At the HSE06 ΔSCF on r2SCAN+rVV10 geometries level, an F atom (in F4S; bonded to S, and to La of the surface; F-S 1.58 Å, F-surface La 3.00 Å) of reacted SF6 (split into F4S (on La) and 2 × F (on La)) on clean hexagonal La2O3(0001) (coverage 0.83 per nm²) (remark: its lab check passed, but had no case like this; other products may be lower; a little less sure, as it converged slowly) shows a binding energy Eb of the fluorine 1s level with respect to the vacuum level of the surface without adsorbates (calibrated to one measured line) of 693.20 eV.
At the r2SCAN ΔSCF on r2SCAN+rVV10 geometries level, an F atom (bonded to 2 Ti of the surface) of reacted NF3 (split into NO (with O from the slab, with no bond to the surface) and 3 × F (on Ti)) on OH-terminated anatase TiO2(001) (4.7 terminal OH nm⁻²) (coverage 0.78 per nm²) (remark: its lab check passed, but had no case like this; the real surface's full reconstruction is left out; other products may be lower) shows a binding energy Eb of the fluorine 1s level with respect to the vacuum level of the surface without adsorbates (calibrated to one measured line) of 690.54 eV.